DFT results

We ran PET-OMat-S (machine-learned potential) on a freestanding sheet of Ga3SeS2 and found that its mixing energy relative to isostructural GaSe and GaS sheets is 3.661 meV per atom.